DFT results

Q: What does PBEsol + harmonic transition-state theory on rescaled r²SCAN geometries and vibrations give for an extra C atom in amorphous Ru72B28 (mean over cells, no tunneling) (remark: not checked against measurements; a site's energy may be too low, if the glass itself settled; a most stable site has a host atom moved to another place, and a lower one may have been missed; for H in metallic glasses such barriers are mostly above the measured ones; a learned potential made the glass; may be off by several orders of magnitude)?
A: The log₁₀[D(25 °C)/(m²/s)] is -36.2, the log₁₀[D(100 °C)/(m²/s)] is -30.2 and the log₁₀[D(400 °C)/(m²/s)] is -19.7.